Simulation summary

compound & functional & result \\
\hline
P6$_{3}$/mcm Y$_{5}$Ge$_{3}$(0001)/R$\bar{3}$ MgTiO$_{3}$(0001) & r2SCAN+rVV10 & shortest distance across 2.26 Å; interface dipole 0.196 eV \\
I4/mcm Co2B(110) on R3m Sb2TeSe2(0001) & r2SCAN+rVV10 & shortest distance across 2.55 Å \\
Fm-3m Al(110) on P42/mnm Bi2MgO6(110) & r2SCAN+rVV10 & shortest distance across 1.69 Å; interface dipole -2.71 eV \\
C2/m TaAs$_{2}$(100)/C2/c Ta$_{2}$O$_{5}$(110), fit 2 & r2SCAN+rVV10 & shortest distance across 2.00 Å; interface dipole 0.373 eV \\
P2$_{1}$/m Nb$_{2}$Se$_{3}$(10$\bar{1}$)/Pbca HfO$_{2}$(010), fit 2 & r2SCAN+rVV10 & shortest distance across 2.38 Å; interface dipole -0.0480 eV \\
P-6m2 WN(0001) on P21 HfZrO4(102) [ferroelectric hafnia (210)] & r2SCAN+rVV10 & shortest distance across 1.97 Å; interface dipole 1.40 eV \\
I$\bar{4}$2d CuInS$_{2}$(110)/Pm$\bar{3}$m PbTiO$_{3}$(110) & r2SCAN+rVV10 & shortest distance across 2.21 Å; interface dipole 1.15 eV \\
Pmmn RuB$_{2}$(100)/P$\bar{3}$m1 SrZn$_{2}$As$_{2}$(0001), fit 2 & r2SCAN+rVV10 & shortest distance across 2.19 Å; interface dipole 1.12 eV \\
Fm$\bar{3}$m LaSb(100)/Pca2$_{1}$ ZrO$_{2}$(100) & r2SCAN+rVV10 & shortest distance across 2.31 Å; interface dipole -0.507 eV \\
P$\bar{3}$m1 Pr$_{2}$O$_{2}$Se(01$\bar{1}$1)/Fd$\bar{3}$m Si(100) & r2SCAN+rVV10 & shortest distance across 1.71 Å; interface dipole -1.73 eV \\
P6$_{3}$/mmc Tl(0001)/Fm$\bar{3}$m Rb$_{2}$Te(111) & r2SCAN+rVV10 & shortest distance across 3.42 Å; interface dipole 1.76 eV \\
P63/mmc Lu(0001) on P42/nmc ZrO2(101) & r2SCAN+rVV10 & shortest distance across 2.07 Å; interface dipole -0.214 eV \\